DFT results

N absorbed interstitially just under the (111) surface of Rh, the most weakly bound atom of an adsorbed layer of 5.3 N atoms/nm² (3 per cell), with the others left on the surface, most stable site up to 2.15 Å deep by r²SCAN+rVV10 on rescaled rev-vdW-DF2 geometries (remark: the same calculation in rev-vdW-DF2 missed its lab check on pure metals; the slab may have a lower magnetic state) => E − E(N on surface) 1.32 eV
N absorbed interstitially just under the (111) surface of Ir, the most weakly bound atom of an adsorbed layer of 5.2 N atoms/nm² (3 per cell), with the others left on the surface, most stable site up to 2.15 Å deep by RPBE on rescaled rev-vdW-DF2 geometries (remark: the same calculation in rev-vdW-DF2 missed its lab check on pure metals; reference state: metastable, as a structure with two adatoms bonded lies lower) => E − E(N on surface) 1.85 eV
interstitial N in the subsurface of Al-terminated RuAl(100), the most weakly bound atom of an adsorbed layer of 5.6 N atoms/nm² (4 per cell), with the others left on the surface, most stable site 2.15 to 4.3 Å deep by rev-vdW-DF2 (remark: this method missed its lab check on pure metals) => E − E(N on surface) 1.08 eV